Simulation summary

rock-salt NaF(001) slab [Fm-3m], 11.6 Å film by PET-MAD-S 1.6+D3(BJ) (machine-learned potential) => surface formation energy 0.54 J m⁻²
MoGe2 [Pnma], (001) surface, 8.5 Å film by rev-vdW-DF2 (remark: doubtful: it includes the strain energy of another functional's geometry) => surface formation energy 2.40 J m⁻²
NbReSi(10-10) slab [P-62m], 17.7 Å film by CHGNet 0.3.0 (machine-learned potential) => surface formation energy 1.30 J m⁻²
RbLi₄La(11-20) slab [P6/mmm], 7.8 Å film by PW91 (remark: doubtful: it includes the strain energy of another functional's geometry) => surface formation energy 0.27 J m⁻²
Cu2InScO4 [P-3m1], (11-20) surface, 8.1 Å film by PBEsol+U (remark: doubtful: it includes the strain energy of another functional's geometry) => surface formation energy 1.02 J m⁻²
LaSi₂NbO₈(100) slab [I-4m2], 6.9 Å film by MACE-MPA-0 (machine-learned potential) => surface formation energy 0.41 J m⁻²
RuRh₅(100) slab [C2/m], 22.7 Å film by DFT (PBE) (remark: doubtful: it includes the strain energy of another functional's geometry) => surface formation energy 2.30 J m⁻²
MgCd₄Se₃Te₂(11-20) slab [R3m], 4.4 Å film by WC (remark: doubtful: it includes the strain energy of another functional's geometry) => surface formation energy 0.30 J m⁻²
CoCuSi₄(11-20) slab [R-3m], 7.8 Å film by DFT (r2SCAN) (remark: doubtful: it includes the strain energy of another functional's geometry) => surface formation energy 1.27 J m⁻²
Ni₃Sn₄(001) slab [C2/m], 14.9 Å film by DFT (PBE) (remark: doubtful: it includes the strain energy of another functional's geometry) => surface formation energy 1.00 J m⁻²
Ni₃Cd₂Sn₂(110) slab [C2/m], 8.0 Å film by DFT (PBE) => surface formation energy 0.92 J m⁻²
GaP(110) slab, 7.7 Å film by PET-MAD-S 1.6+D3(BJ) (machine-learned potential) => surface formation energy 1.04 J m⁻² [experimental value: surface energy = 1.9 J/m² (zinc-blende, (110) face)]
MoGeSi(110) slab [I4mm], 4.6 Å film by vdW-DF-C09 (remark: doubtful: it includes the strain energy of another functional's geometry) => surface formation energy 2.31 J m⁻²
PbMgSeTe(11-20) slab [R3m], 8.5 Å film by DFT (LDA) (remark: doubtful: it includes the strain energy of another functional's geometry) => surface formation energy 0.49 J m⁻²
Sr₂H₃I(11-20) slab [P-3m1], 8.5 Å film by DFT (r2SCAN) (remark: doubtful: it includes the strain energy of another functional's geometry) => surface formation energy 0.45 J m⁻²
B20 NiSi(001) slab, 4.5 Å film by DFT (PBEsol) (remark: doubtful: it includes the strain energy of another functional's geometry) => surface formation energy 1.43 J m⁻²
YIrC2 [Amm2], (110) surface, 8.5 Å film by DFT (PBE) => surface formation energy 1.22 J m⁻²
TiMo₄(110) slab [I4/m], 5.0 Å film by DFT (PBE) => surface formation energy 3.11 J m⁻²
LaYO₃(11-20) slab [P3m1], 3.8 Å film by DFT (PBE) => surface formation energy 0.88 J m⁻²
Ge₃C(10-10) slab [P6₃mc], 6.2 Å film by DFT (LDA) (remark: doubtful: it includes the strain energy of another functional's geometry) => surface formation energy 0.89 J m⁻²
monoclinic Cu₂SnS₃(010) slab, 17.1 Å film by DFT (r2SCAN) (remark: doubtful: it includes the strain energy of another functional's geometry) => surface formation energy 0.51 J m⁻²
ordered Cd₀.₅Hg₀.₅Te(11-20) slab [R3m], 4.7 Å film by DFT (PBE) => surface formation energy 0.12 J m⁻²
Cd₂P₃Cl(001) slab [C2/c], 3.8 Å film by SevenNet-l3i5+D3(BJ) (machine-learned potential) (remark: doubtful) => surface formation energy 0.52 J m⁻²
strontianite (SrCO3) [Pnma], (001) surface, 4.3 Å film by PBE+D3 (remark: doubtful: it includes the strain energy of another functional's geometry) => surface formation energy 0.82 J m⁻²
CaSO₄(110) slab [F-43m], 6.0 Å film by DFT (r2SCAN) (remark: doubtful: it includes the strain energy of another functional's geometry) => surface formation energy 0.21 J m⁻²
V₂Mn(0001) slab [P-3m1], 13.0 Å film by LDA (VWN) (remark: doubtful: it includes the strain energy of another functional's geometry) => surface formation energy 3.25 J m⁻²
C40 CrSi₂(0001) slab, 6.4 Å film by MACE-MPA-0 (machine-learned potential) => surface formation energy 1.67 J m⁻²
YRu₂Si₂(100) slab [I4/mmm], 8.3 Å film by PET-OMat-S (machine-learned potential) => surface formation energy 2.17 J m⁻²
RhCuAl4 [I422], (100) surface, 6.0 Å film by DFT (PBE) (remark: doubtful: it includes the strain energy of another functional's geometry) => surface formation energy 1.57 J m⁻²
AgTaS3 [Pnma], (001) surface, 6.1 Å film by DFT (PBEsol) => surface formation energy 0.17 J m⁻²
TaAs₂(001) slab [C2/m], 20.2 Å film by MACE-MPA-0+D3(BJ) (machine-learned potential) => surface formation energy 2.34 J m⁻²
hcp Pd(10-10) slab [P6₃/mmc], 18.8 Å film by DFT (r2SCAN) (remark: doubtful: it includes the strain energy of another functional's geometry) => surface formation energy 1.55 J m⁻² [experimental value: Pd (fcc, Fm-3m): mean surface energy = 2.1 J/m²]